trigonal Ag2BaS2 [P-3m1], element: Ag | PBEsol, harmonic | lowest optical phonon at Γ (negative if imaginary) by PBEsol: 54 cm⁻¹ | highest phonon at Γ without the LO shift by PBEsol: 258 cm⁻¹ | lowest phonon among the waves that double the cell (negative if imaginary) by PBEsol: 20 cm⁻¹ | most imaginary phonon (negative, or 0 if there is none) by PBEsol: 0 cm⁻¹ | top of the phonon spectrum by PBEsol: 267 cm⁻¹ | mean phonon frequency by PBEsol: 130 cm⁻¹
ZrNiAl [P-62m] | PBEsol, harmonic | lowest optical phonon at Γ (negative if imaginary) by PBEsol: 144 cm⁻¹ | highest phonon at Γ without the LO shift by PBEsol: 334 cm⁻¹ | lowest phonon among the waves that double the cell (negative if imaginary) by PBEsol: -29 cm⁻¹ | most imaginary phonon (negative, or 0 if there is none) by PBEsol: -29 cm⁻¹ | top of the phonon spectrum by PBEsol: 368 cm⁻¹